DFT results

Al2NP in R3m, -0.8% axial strain in the [1-100] direction / r2SCAN (remark: without LO-TO splitting) / highest zone-center phonon: 657 cm⁻¹
IrNi2RuSi4Zr2 in C222 / PET-OMat-S (machine-learned potential) / volume: 14.7 Å³ per atom
kalsilite (AlKO4Si) in P63, -3% (11-20) biaxial strain / GLLB-SC / electron effective mass: 0.54 electron masses
Ge3N4 in I-43d, +2.4% uniaxial strain along [110] / MACE-MPA-0 (machine-learned potential) / energy relative to the unstrained cell: 5.288 meV/atom / uniaxial stress, positive in tension: 6.136 GPa
B8FeMo in C2/m / PBE / mean distance from the Mo site to its 12 nearest neighbours: 2.257 Å
Si2CO6 in C2, -1.5% biaxial strain in the (001) plane / GLLB-SC / electron effective mass: 0.55 electron masses
ordered Sc0.75Al0.25N in P4/mmm, +2.4% axial strain in the [110] direction / BLYP / lowest optical phonon at the zone centre (negative if imaginary): -228.7 cm⁻¹
Co3Sn2 in R-3m / PET-OMat-S (machine-learned potential) / formation energy: -0.01 eV per atom; vs measured: Co3Sn2 (NiAs type, P63/mmc): formation enthalpy = -56.4 kJ/mol, or -0.117 eV/atom (298 K)